A 2D slab of B2CSe (space group R3m, No. 160) (1 layer) was studied in rev-vdW-DF2, where its E_f equals 0.27 eV/atom.
A sheet of MoSeTe (space group P63mc) (1 layer) was studied in PBE+D3(BJ), where its E_f equals -0.34 eV/atom.
A 2D slab of Ti2N2ClBr (space group Pmm2, No. 25) (1 layer) was studied in PBE+D3(BJ), where its E_f equals -1.53 eV/atom.
HfMoSi (space group Pnma) was studied in DFT-PBE (remark: doubtful: it includes the strain energy of another functional's geometry), where its E_f equals -0.71 eV/atom.
Within MACE-MPA-0 (machine-learned potential), AuAlO2 (space group R-3m) is found to have an E_f of -2.00 eV/atom.
InScS3 (space group P63/mmc, No. 194) was studied in PET-OMat-S (machine-learned potential), where its E_f equals -1.10 eV/atom.
LaFe2Ge2 (space group I4/mmm, No. 139) was studied in DFT (r2SCAN) (remark: doubtful: it includes the strain energy of another functional's geometry), where its E_f equals -0.27 eV/atom.
NiAgIn3 (space group P3m1, No. 156) was studied in PET-OMat-S (machine-learned potential), where its E_f equals -0.06 eV/atom.